YCu$_2$Ge$_2$ in I4/mmm; r²SCAN+rVV10; average interband ε$_2$ from 800 to 2500 nm 26.8; volume-normalized absorption cross-section of a small spherical particle in water, averaged over λ = 700–1350 nm 5.6 μm² per μm³; volume-normalized absorption cross-section of a small spherical particle in water, averaged over λ = 400–700 nm 16.3 μm² per μm³
Mg(BF$_4$)F in C2/c; r²SCAN; net spin moment 0.00 Bohr magnetons per atom